Computed values

decomposition of SiN(CH₃)₂* into N(CH₃)₂* and Si* over Co/Si-terminated CoSi₂(110) by rev-vdW-DF2 → breaking N-Si bond distance at the TS 2.41 Å, magnitude of the TS imaginary frequency with the slab atoms held fixed 187 cm-1, Bader charge on the adsorbate in the transition state (net) -0.32 e, ZPE correction to Ea,fwd -0.01 eV
elementary step SiClN(CH₃)₂* → N(CH₃)₂* + SiCl* on Ti₅Si₃(0001) with mixed Si/Ti termination by rev-vdW-DF2 (remark: the program warned about an electronic state) → breaking N-Si bond distance at the TS 3.46 Å, magnitude of the TS imaginary frequency with the slab atoms held fixed 118 cm-1, Bader charge on the adsorbate in the transition state (net) -1.26 e, ZPE correction to Ea,fwd -0.06 eV
dissociation of adsorbed SiH₃N(CH₃)₂ into adsorbed N(CH₃)₂ and SiH₃ on the Si-terminated (111) surface of C54 TiSi₂ carrying 10.3 Cl atoms per nm², 1.36 nm² cell by rev-vdW-DF2 (remark: the layer has a lower arrangement that the search missed; the barrier may be too high, as the path starts above the reactants' lowest state; the surface itself rearranges; counts from the reactant's rearranged layer; the top may be too high, as its layer is in a higher form than the reactant's; may include a further rebuilding of the surface; DFT didn't follow the whole path) → breaking N-Si bond distance at the TS 1.91 Å, magnitude of the TS imaginary frequency with the slab atoms held fixed 131 cm-1, Bader charge on the adsorbate in the transition state (net) -0.09 e, ZPE correction to Ea,fwd 0.05 eV
the reaction cyclo[CH(CH3)CH2N(CH3)2SiO]* → SiOCH(CH2N(CH3)2)(CH3)* on Ni(111) by rev-vdW-DF2 (remark: the surface itself rearranges; further bonds break past the saddle) → breaking N-Si bond distance at the TS 4.37 Å, magnitude of the TS imaginary frequency with the slab atoms held fixed 410 cm-1, Bader charge on the adsorbate in the transition state (net) 0.43 e, ZPE correction to Ea,fwd -0.12 eV